{"compound": "an isolated pair of neutral Na and Tc atoms", "system": "lowest electronic state found", "method": "scalar-relativistic r2SCAN", "energy spacing of the two most stable electronic configurations identified at an interatomic distance of 0.25 Å [eV]": 0.63, "energy spacing of the two most stable electronic configurations identified at an interatomic distance of 0.35 Å [eV]": 0.90, "energy spacing of the two most stable electronic configurations identified at an interatomic distance of 0.4 Å [eV]": 0.10, "energy spacing of the two most stable electronic configurations identified at an interatomic distance of 0.5 Å [eV]": 1, "energy spacing of the two most stable electronic configurations identified at an interatomic distance of 0.8 Å [eV]": 0.66, "energy spacing of the two most stable electronic configurations identified at an interatomic distance of 1.2 Å [eV]": 0.06}
{"compound": "protonolysis reaction RhCl(PF3)2(g) + N2H4(g) → Rh(NH2NH)(PF3)2(g) + HCl(g)", "method": "r2SCAN-D4//ωB97X-D3(BJ)", "remark": "the same calculation in ωB97M-V missed its lab check on activation energies", "enthalpy of the singlet transition state for step 1 of 2 relative to the separated reactants at 298 K [kJ/mol]": -64.4}